gaseous Sn(acac)2, name: bis(acetylacetonato)tin; binary-encounter-Bethe (BEB) theory on Hartree-Fock orbitals with an ωB97M-V threshold (remark: not checked against measurements); total ionisation cross section σ<sub>ion</sub> for 70 eV electrons 30.5 Å²; total ionisation cross section σ<sub>ion</sub> for 100 eV electrons 30.3 Å²; total ionisation cross section σ<sub>ion</sub> for 200 eV electrons 24.7 Å²; total ionisation cross section σ<sub>ion</sub> for 500 eV electrons 14.8 Å²; total ionisation cross section σ<sub>ion</sub> for 1000 eV electrons 9.03 Å²
gaseous NbF3, name: niobium trifluoride; binary-encounter-Bethe (BEB) theory on Hartree-Fock orbitals with an ωB97M-V threshold (remark: not checked against measurements; Hartree-Fock's electronic state may differ from DFT's; a ground state's spin is unsure); total ionisation cross section σ<sub>ion</sub> for 70 eV electrons 6.36 Å²; total ionisation cross section σ<sub>ion</sub> for 100 eV electrons 6.77 Å²; total ionisation cross section σ<sub>ion</sub> for 200 eV electrons 6.17 Å²; total ionisation cross section σ<sub>ion</sub> for 500 eV electrons 4.06 Å²; total ionisation cross section σ<sub>ion</sub> for 1000 eV electrons 2.58 Å²
gaseous GeMe3(SiMe3), name: trimethyl(trimethylsilyl)germane; binary-encounter-Bethe (BEB) theory on Hartree-Fock orbitals with an ωB97M-V threshold (remark: not checked against measurements); total ionisation cross section σ<sub>ion</sub> for 70 eV electrons 24.5 Å²; total ionisation cross section σ<sub>ion</sub> for 100 eV electrons 23.4 Å²; total ionisation cross section σ<sub>ion</sub> for 200 eV electrons 18.1 Å²; total ionisation cross section σ<sub>ion</sub> for 500 eV electrons 10.3 Å²; total ionisation cross section σ<sub>ion</sub> for 1000 eV electrons 6.21 Å²
gaseous SbH2(SiH3), name: dihydrido(silyl)antimony; binary-encounter-Bethe (BEB) theory on Hartree-Fock orbitals with an ωB97M-V threshold (remark: not checked against measurements); total ionisation cross section σ<sub>ion</sub> for 70 eV electrons 9.92 Å²; total ionisation cross section σ<sub>ion</sub> for 100 eV electrons 9.04 Å²; total ionisation cross section σ<sub>ion</sub> for 200 eV electrons 6.51 Å²; total ionisation cross section σ<sub>ion</sub> for 500 eV electrons 3.54 Å²; total ionisation cross section σ<sub>ion</sub> for 1000 eV electrons 2.08 Å²
gaseous BCl(NMe2)2, name: chlorobis(dimethylamino)borane; binary-encounter-Bethe (BEB) theory on Hartree-Fock orbitals with an ωB97M-V threshold (remark: not checked against measurements); total ionisation cross section σ<sub>ion</sub> for 70 eV electrons 19.9 Å²; total ionisation cross section σ<sub>ion</sub> for 100 eV electrons 19.4 Å²; total ionisation cross section σ<sub>ion</sub> for 200 eV electrons 15.5 Å²; total ionisation cross section σ<sub>ion</sub> for 500 eV electrons 9.07 Å²; total ionisation cross section σ<sub>ion</sub> for 1000 eV electrons 5.50 Å²
gaseous SiH3(SiMe3), name: (trimethylsilyl)silane; binary-encounter-Bethe (BEB) theory on Hartree-Fock orbitals with an ωB97M-V threshold (remark: not checked against measurements); total ionisation cross section σ<sub>ion</sub> for 70 eV electrons 16.4 Å²; total ionisation cross section σ<sub>ion</sub> for 100 eV electrons 15.6 Å²; total ionisation cross section σ<sub>ion</sub> for 200 eV electrons 11.9 Å²; total ionisation cross section σ<sub>ion</sub> for 500 eV electrons 6.75 Å²; total ionisation cross section σ<sub>ion</sub> for 1000 eV electrons 4.04 Å²
gaseous MoMeCl2, name: dichloro(methyl)molybdenum; binary-encounter-Bethe (BEB) theory on Hartree-Fock orbitals with an ωB97M-V threshold (remark: not checked against measurements; Hartree-Fock's electronic state may differ from DFT's); total ionisation cross section σ<sub>ion</sub> for 70 eV electrons 13.5 Å²; total ionisation cross section σ<sub>ion</sub> for 100 eV electrons 13.1 Å²; total ionisation cross section σ<sub>ion</sub> for 200 eV electrons 10.3 Å²; total ionisation cross section σ<sub>ion</sub> for 500 eV electrons 6.04 Å²; total ionisation cross section σ<sub>ion</sub> for 1000 eV electrons 3.65 Å²
gaseous Ga(CF3)2, name: bis(trifluoromethyl)gallium; binary-encounter-Bethe (BEB) theory on Hartree-Fock orbitals with an ωB97M-V threshold (remark: not checked against measurements); total ionisation cross section σ<sub>ion</sub> for 70 eV electrons 9.95 Å²; total ionisation cross section σ<sub>ion</sub> for 100 eV electrons 10.8 Å²; total ionisation cross section σ<sub>ion</sub> for 200 eV electrons 10.2 Å²; total ionisation cross section σ<sub>ion</sub> for 500 eV electrons 6.96 Å²; total ionisation cross section σ<sub>ion</sub> for 1000 eV electrons 4.53 Å²
gaseous Sb(iPr)Cl2, name: dichloro(isopropyl)antimony; binary-encounter-Bethe (BEB) theory on Hartree-Fock orbitals with an ωB97M-V threshold (remark: not checked against measurements); total ionisation cross section σ<sub>ion</sub> for 70 eV electrons 18.2 Å²; total ionisation cross section σ<sub>ion</sub> for 100 eV electrons 17.4 Å²; total ionisation cross section σ<sub>ion</sub> for 200 eV electrons 13.4 Å²; total ionisation cross section σ<sub>ion</sub> for 500 eV electrons 7.67 Å²; total ionisation cross section σ<sub>ion</sub> for 1000 eV electrons 4.60 Å²
gaseous MgEtCl, name: chloro(ethyl)magnesium; binary-encounter-Bethe (BEB) theory on Hartree-Fock orbitals with an ωB97M-V threshold (remark: not checked against measurements); total ionisation cross section σ<sub>ion</sub> for 70 eV electrons 11.8 Å²; total ionisation cross section σ<sub>ion</sub> for 100 eV electrons 11.2 Å²; total ionisation cross section σ<sub>ion</sub> for 200 eV electrons 8.50 Å²; total ionisation cross section σ<sub>ion</sub> for 500 eV electrons 4.82 Å²; total ionisation cross section σ<sub>ion</sub> for 1000 eV electrons 2.88 Å²
gaseous Rh(OAc), name: (acetato)rhodium; binary-encounter-Bethe (BEB) theory on Hartree-Fock orbitals with an ωB97M-V threshold (remark: not checked against measurements; Hartree-Fock's electronic state may differ from DFT's); total ionisation cross section σ<sub>ion</sub> for 70 eV electrons 12.9 Å²; total ionisation cross section σ<sub>ion</sub> for 100 eV electrons 13.0 Å²; total ionisation cross section σ<sub>ion</sub> for 200 eV electrons 11.0 Å²; total ionisation cross section σ<sub>ion</sub> for 500 eV electrons 6.76 Å²; total ionisation cross section σ<sub>ion</sub> for 1000 eV electrons 4.18 Å²
gaseous TeMe, name: methyltellurium; binary-encounter-Bethe (BEB) theory on Hartree-Fock orbitals with an ωB97M-V threshold (remark: not checked against measurements); total ionisation cross section σ<sub>ion</sub> for 70 eV electrons 8.38 Å²; total ionisation cross section σ<sub>ion</sub> for 100 eV electrons 7.70 Å²; total ionisation cross section σ<sub>ion</sub> for 200 eV electrons 5.65 Å²; total ionisation cross section σ<sub>ion</sub> for 500 eV electrons 3.12 Å²; total ionisation cross section σ<sub>ion</sub> for 1000 eV electrons 1.85 Å²
gaseous EtCHO, name: propanal; binary-encounter-Bethe (BEB) theory on Hartree-Fock orbitals with an ωB97M-V threshold (remark: not checked against measurements); total ionisation cross section σ<sub>ion</sub> for 70 eV electrons 8.54 Å²; total ionisation cross section σ<sub>ion</sub> for 100 eV electrons 8.54 Å²; total ionisation cross section σ<sub>ion</sub> for 200 eV electrons 7.01 Å²; total ionisation cross section σ<sub>ion</sub> for 500 eV electrons 4.21 Å²; total ionisation cross section σ<sub>ion</sub> for 1000 eV electrons 2.58 Å²
gaseous ScO(OH), name: hydroxooxoscandium; binary-encounter-Bethe (BEB) theory on Hartree-Fock orbitals with an ωB97M-V threshold (remark: not checked against measurements; Hartree-Fock's electronic state may differ from DFT's); total ionisation cross section σ<sub>ion</sub> for 70 eV electrons 7.68 Å²; total ionisation cross section σ<sub>ion</sub> for 100 eV electrons 7.69 Å²; total ionisation cross section σ<sub>ion</sub> for 200 eV electrons 6.43 Å²; total ionisation cross section σ<sub>ion</sub> for 500 eV electrons 3.95 Å²; total ionisation cross section σ<sub>ion</sub> for 1000 eV electrons 2.44 Å²
gaseous InH, name: indium monohydride; binary-encounter-Bethe (BEB) theory on Hartree-Fock orbitals with an ωB97M-V threshold (remark: not checked against measurements); total ionisation cross section σ<sub>ion</sub> for 70 eV electrons 5.21 Å²; total ionisation cross section σ<sub>ion</sub> for 100 eV electrons 4.90 Å²; total ionisation cross section σ<sub>ion</sub> for 200 eV electrons 3.86 Å²; total ionisation cross section σ<sub>ion</sub> for 500 eV electrons 2.35 Å²; total ionisation cross section σ<sub>ion</sub> for 1000 eV electrons 1.46 Å²
gaseous SiHBr, name: bromosilylene; binary-encounter-Bethe (BEB) theory on Hartree-Fock orbitals with an ωB97M-V threshold (remark: not checked against measurements); total ionisation cross section σ<sub>ion</sub> for 70 eV electrons 8.06 Å²; total ionisation cross section σ<sub>ion</sub> for 100 eV electrons 7.39 Å²; total ionisation cross section σ<sub>ion</sub> for 200 eV electrons 5.39 Å²; total ionisation cross section σ<sub>ion</sub> for 500 eV electrons 2.96 Å²; total ionisation cross section σ<sub>ion</sub> for 1000 eV electrons 1.74 Å²
gaseous PtCp(OH), name: (cyclopentadienyl)(hydroxo)platinum; binary-encounter-Bethe (BEB) theory on Hartree-Fock orbitals with an ωB97M-V threshold (remark: not checked against measurements; Hartree-Fock's electronic state may differ from DFT's); total ionisation cross section σ<sub>ion</sub> for 70 eV electrons 17.9 Å²; total ionisation cross section σ<sub>ion</sub> for 100 eV electrons 17.7 Å²; total ionisation cross section σ<sub>ion</sub> for 200 eV electrons 14.5 Å²; total ionisation cross section σ<sub>ion</sub> for 500 eV electrons 8.68 Å²; total ionisation cross section σ<sub>ion</sub> for 1000 eV electrons 5.32 Å²
gaseous InH3(OH2), name: aquatrihydridoindium; binary-encounter-Bethe (BEB) theory on Hartree-Fock orbitals with an ωB97M-V threshold (remark: not checked against measurements); total ionisation cross section σ<sub>ion</sub> for 70 eV electrons 7.82 Å²; total ionisation cross section σ<sub>ion</sub> for 100 eV electrons 7.63 Å²; total ionisation cross section σ<sub>ion</sub> for 200 eV electrons 6.24 Å²; total ionisation cross section σ<sub>ion</sub> for 500 eV electrons 3.84 Å²; total ionisation cross section σ<sub>ion</sub> for 1000 eV electrons 2.39 Å²
gaseous AlCl2(NEtMe), name: dichloro(ethylmethylamido)aluminium; binary-encounter-Bethe (BEB) theory on Hartree-Fock orbitals with an ωB97M-V threshold (remark: not checked against measurements); total ionisation cross section σ<sub>ion</sub> for 70 eV electrons 18.5 Å²; total ionisation cross section σ<sub>ion</sub> for 100 eV electrons 18.0 Å²; total ionisation cross section σ<sub>ion</sub> for 200 eV electrons 14.1 Å²; total ionisation cross section σ<sub>ion</sub> for 500 eV electrons 8.18 Å²; total ionisation cross section σ<sub>ion</sub> for 1000 eV electrons 4.93 Å²
gaseous VO(OiPr)2, name: diisopropoxooxovanadium; binary-encounter-Bethe (BEB) theory on Hartree-Fock orbitals with an ωB97M-V threshold (remark: not checked against measurements; Hartree-Fock's electronic state may differ from DFT's); total ionisation cross section σ<sub>ion</sub> for 70 eV electrons 22.0 Å²; total ionisation cross section σ<sub>ion</sub> for 100 eV electrons 22.1 Å²; total ionisation cross section σ<sub>ion</sub> for 200 eV electrons 18.4 Å²; total ionisation cross section σ<sub>ion</sub> for 500 eV electrons 11.2 Å²; total ionisation cross section σ<sub>ion</sub> for 1000 eV electrons 6.88 Å²
gaseous GaHF, name: fluorohydridogallium; binary-encounter-Bethe (BEB) theory on Hartree-Fock orbitals with an ωB97M-V threshold (remark: not checked against measurements); total ionisation cross section σ<sub>ion</sub> for 70 eV electrons 4.21 Å²; total ionisation cross section σ<sub>ion</sub> for 100 eV electrons 4.29 Å²; total ionisation cross section σ<sub>ion</sub> for 200 eV electrons 3.76 Å²; total ionisation cross section σ<sub>ion</sub> for 500 eV electrons 2.51 Å²; total ionisation cross section σ<sub>ion</sub> for 1000 eV electrons 1.64 Å²
gaseous ZrHCl2, name: dichlorohydridozirconium; binary-encounter-Bethe (BEB) theory on Hartree-Fock orbitals with an ωB97M-V threshold (remark: not checked against measurements; Hartree-Fock's electronic state may differ from DFT's); total ionisation cross section σ<sub>ion</sub> for 70 eV electrons 11.0 Å²; total ionisation cross section σ<sub>ion</sub> for 100 eV electrons 10.5 Å²; total ionisation cross section σ<sub>ion</sub> for 200 eV electrons 8.11 Å²; total ionisation cross section σ<sub>ion</sub> for 500 eV electrons 4.66 Å²; total ionisation cross section σ<sub>ion</sub> for 1000 eV electrons 2.80 Å²
gaseous Zn(OH)(acac), name: (acetylacetonato)(hydroxo)zinc; binary-encounter-Bethe (BEB) theory on Hartree-Fock orbitals with an ωB97M-V threshold (remark: not checked against measurements); total ionisation cross section σ<sub>ion</sub> for 70 eV electrons 16.7 Å²; total ionisation cross section σ<sub>ion</sub> for 100 eV electrons 17.1 Å²; total ionisation cross section σ<sub>ion</sub> for 200 eV electrons 14.7 Å²; total ionisation cross section σ<sub>ion</sub> for 500 eV electrons 9.30 Å²; total ionisation cross section σ<sub>ion</sub> for 1000 eV electrons 5.86 Å²
gaseous RuCl4, name: ruthenium tetrachloride; binary-encounter-Bethe (BEB) theory on Hartree-Fock orbitals with an ωB97M-V threshold (remark: not checked against measurements; Hartree-Fock's electronic state may differ from DFT's; a ground state's spin is unsure); total ionisation cross section σ<sub>ion</sub> for 70 eV electrons 16.1 Å²; total ionisation cross section σ<sub>ion</sub> for 100 eV electrons 15.7 Å²; total ionisation cross section σ<sub>ion</sub> for 200 eV electrons 12.5 Å²; total ionisation cross section σ<sub>ion</sub> for 500 eV electrons 7.32 Å²; total ionisation cross section σ<sub>ion</sub> for 1000 eV electrons 4.44 Å²
gaseous AlCl(OMe), name: chloro(methoxo)aluminium; binary-encounter-Bethe (BEB) theory on Hartree-Fock orbitals with an ωB97M-V threshold (remark: not checked against measurements); total ionisation cross section σ<sub>ion</sub> for 70 eV electrons 10.1 Å²; total ionisation cross section σ<sub>ion</sub> for 100 eV electrons 9.80 Å²; total ionisation cross section σ<sub>ion</sub> for 200 eV electrons 7.71 Å²; total ionisation cross section σ<sub>ion</sub> for 500 eV electrons 4.50 Å²; total ionisation cross section σ<sub>ion</sub> for 1000 eV electrons 2.72 Å²
gaseous SiMe(NCO), name: (isocyanato)(methyl)silicon; binary-encounter-Bethe (BEB) theory on Hartree-Fock orbitals with an ωB97M-V threshold (remark: not checked against measurements); total ionisation cross section σ<sub>ion</sub> for 70 eV electrons 10.1 Å²; total ionisation cross section σ<sub>ion</sub> for 100 eV electrons 9.91 Å²; total ionisation cross section σ<sub>ion</sub> for 200 eV electrons 7.94 Å²; total ionisation cross section σ<sub>ion</sub> for 500 eV electrons 4.70 Å²; total ionisation cross section σ<sub>ion</sub> for 1000 eV electrons 2.86 Å²
gaseous InMe3(NHMe2), name: (dimethylamine)trimethylindium; binary-encounter-Bethe (BEB) theory on Hartree-Fock orbitals with an ωB97M-V threshold (remark: not checked against measurements); total ionisation cross section σ<sub>ion</sub> for 70 eV electrons 21.6 Å²; total ionisation cross section σ<sub>ion</sub> for 100 eV electrons 21.1 Å²; total ionisation cross section σ<sub>ion</sub> for 200 eV electrons 16.8 Å²; total ionisation cross section σ<sub>ion</sub> for 500 eV electrons 9.99 Å²; total ionisation cross section σ<sub>ion</sub> for 1000 eV electrons 6.10 Å²
gaseous Hf(OiPr)4, name: tetraisopropoxohafnium; binary-encounter-Bethe (BEB) theory on Hartree-Fock orbitals with an ωB97M-V threshold (remark: not checked against measurements; Hartree-Fock's electronic state may differ from DFT's); total ionisation cross section σ<sub>ion</sub> for 70 eV electrons 41.0 Å²; total ionisation cross section σ<sub>ion</sub> for 100 eV electrons 40.7 Å²; total ionisation cross section σ<sub>ion</sub> for 200 eV electrons 33.1 Å²; total ionisation cross section σ<sub>ion</sub> for 500 eV electrons 19.8 Å²; total ionisation cross section σ<sub>ion</sub> for 1000 eV electrons 12.1 Å²
gaseous RuBr4, name: ruthenium tetrabromide; binary-encounter-Bethe (BEB) theory on Hartree-Fock orbitals with an ωB97M-V threshold (remark: not checked against measurements; Hartree-Fock's electronic state may differ from DFT's); total ionisation cross section σ<sub>ion</sub> for 70 eV electrons 19.5 Å²; total ionisation cross section σ<sub>ion</sub> for 100 eV electrons 18.5 Å²; total ionisation cross section σ<sub>ion</sub> for 200 eV electrons 14.3 Å²; total ionisation cross section σ<sub>ion</sub> for 500 eV electrons 8.18 Å²; total ionisation cross section σ<sub>ion</sub> for 1000 eV electrons 4.91 Å²
gaseous GeMe(NMe2), name: (dimethylamido)(methyl)germanium; binary-encounter-Bethe (BEB) theory on Hartree-Fock orbitals with an ωB97M-V threshold (remark: not checked against measurements); total ionisation cross section σ<sub>ion</sub> for 70 eV electrons 14.4 Å²; total ionisation cross section σ<sub>ion</sub> for 100 eV electrons 13.8 Å²; total ionisation cross section σ<sub>ion</sub> for 200 eV electrons 10.7 Å²; total ionisation cross section σ<sub>ion</sub> for 500 eV electrons 6.19 Å²; total ionisation cross section σ<sub>ion</sub> for 1000 eV electrons 3.72 Å²
gaseous S(OMe)2, name: dimethoxosulfur; binary-encounter-Bethe (BEB) theory on Hartree-Fock orbitals with an ωB97M-V threshold (remark: not checked against measurements); total ionisation cross section σ<sub>ion</sub> for 70 eV electrons 11.5 Å²; total ionisation cross section σ<sub>ion</sub> for 100 eV electrons 11.4 Å²; total ionisation cross section σ<sub>ion</sub> for 200 eV electrons 9.34 Å²; total ionisation cross section σ<sub>ion</sub> for 500 eV electrons 5.61 Å²; total ionisation cross section σ<sub>ion</sub> for 1000 eV electrons 3.43 Å²
gaseous TeH, name: tellurium monohydride; binary-encounter-Bethe (BEB) theory on Hartree-Fock orbitals with an ωB97M-V threshold (remark: not checked against measurements); total ionisation cross section σ<sub>ion</sub> for 70 eV electrons 5.68 Å²; total ionisation cross section σ<sub>ion</sub> for 100 eV electrons 5.10 Å²; total ionisation cross section σ<sub>ion</sub> for 200 eV electrons 3.61 Å²; total ionisation cross section σ<sub>ion</sub> for 500 eV electrons 1.94 Å²; total ionisation cross section σ<sub>ion</sub> for 1000 eV electrons 1.13 Å²